First-principles data

Crystal, Space group, System, Theory, Remark, Average DOS within approximately ±0.2 eV of the Fermi level [states/eV per atom]
tetragonal Ta₃W₄Cr, #123, -, hybrid DFT (HSE06), -, 0.439
tetragonal BaIrRhP₂, #119, "(100) surface, 3.9 Å slab", BLYP, -, 1.054
tetragonal Cu₂Ge, #129, -, rMS-RPBEl, -, 0.338
monoclinic Ta₂RuPt, #12, "(001) surface, 9.7 Å slab", DFT (r2SCAN), -, 0.696
tetragonal Ti₅MoRu₄, #123, -, DFT (r2SCAN), -, 0.482
YbIn₃, -, "(111) film, ~8 Å thick", DFT (r2SCAN), doubtful, 1.211
TiNiSi-type TiPtGe, -, "(001) surface, 3.7 Å slab", hybrid DFT (HSE06), -, 0.520
tetragonal NiGe₄, #125, -, hybrid DFT (HSE06), doubtful, 0.272
orthorhombic La₂NiS, #63, "(001) surface, 8.2 Å slab", hybrid DFT (HSE06), -, 0.403
BaRuP, P4/nmm, "(101) surface, 7.4 Å film", r2SCAN+SOC, -, 0.592
orthorhombic YRh₂Bi₂, #59, "(010) surface, 7.1 Å slab", DFT (r2SCAN), -, 0.693
cubic IrPt₃, #221, "(111) surface, 13.5 Å slab", r2SCAN+D3(BJ), doubtful, 1.594